First-principles data

[r2SCAN+D3(BJ)] MgGa₂SnO₆ (P3̄m1, no. 164) (remark: doubtful: two programs disagree under rVV10): c-axis κ_lat at 300 K = 3.483 W m-1 K-1
[r2SCAN] ordered In₀.₄Al₀.₆N (R3m, no. 160) (remark: doubtful): c-axis κ_lat at 300 K = 35.72 W m-1 K-1